At the PET-OMat-S (machine-learned potential) level, Y4Ru3In (space group P4/mmm) (remark: without LO-TO splitting) shows a highest Γ-point phonon frequency of 202 cm⁻¹.
At the PET-OMAD-S (machine-learned potential) level, Pt2AuZn3 (space group P4/mmm) (remark: without LO-TO splitting) shows a highest Γ-point phonon frequency of 210 cm⁻¹.
According to DFT (r2SCAN), ilmenite-type ZnSnO3 (space group R-3) (+1.5% biaxial strain in the (0001) plane) (remark: without LO-TO splitting) has a highest Γ-point phonon frequency of 616 cm⁻¹.
According to DFT (r2SCAN), cadmium diarsenide (space group I4₁22, no. 98) ((110) plane strained biaxially by -4.5%, remaining dimensions unchanged) (remark: without LO-TO splitting) has a highest Γ-point phonon frequency of 273 cm⁻¹.
According to EAM (force field), Ni₄PdCo (space group Cmmm, no. 65) ((001) plane strained biaxially by +2.25%, remaining dimensions unchanged) (remark: without LO-TO splitting) has a highest Γ-point phonon frequency of 268 cm⁻¹.
According to DFT (LDA), SnNi₂Zr₂ (space group Cmmm, no. 65) ((010) plane strained biaxially by +1.5%) (remark: without LO-TO splitting) has a highest Γ-point phonon frequency of 259 cm⁻¹.
At the r²SCAN+D3(BJ) level, ScInB₂N₄ (space group I-42m, no. 121) (remark: without LO-TO splitting) shows a highest Γ-point phonon frequency of 872 cm⁻¹.
According to SevenNet-0 (machine-learned potential), ZrPbK₂Te₄ (space group P2/m, no. 10) (remark: without LO-TO splitting) has a highest Γ-point phonon frequency of 140 cm⁻¹.